We ran r2SCAN meta-GGA on ScRhPtZn in F-43m and found that its lattice parameter along the a axis is 6.250 Å, its calculated density is 11.11 g/cm^3, its mean NN distance is 2.706 Å and its mean interatomic distance between rhodium and its 8 nearest neighbouring atoms is 2.706 Å.
When a lithium substitutional on silver (Li_Ag) (next to 4 Ag and 12 Au) in Sr-Au-Ag compound SrAu₈Ag₃ in No. 8 (x_Li = 11.1%) is calculated with r2SCAN meta-GGA, the lattice parameter along the a axis is 9.559 Å, the b lattice parameter is 5.513 Å, the c-axis length is 9.621 Å, the average of the 16 shortest interatomic distances from the doping site is 3.229 Å and the change in average atomic volume is 0.024 %.
We ran r2SCAN meta-GGA on zirconium tin oxide (Zr₃SnO₈) in No. 215 and found that its lattice parameter along the a axis is 5.128 Å.
When F substituting for B in AlB2-type MgB2 in P6/mmm (1 in 48) is calculated with r2SCAN meta-GGA, the lattice parameter along the a axis is 3.083 Å, the c-axis length is 3.538 Å and the change in average atomic volume is 1.731 %.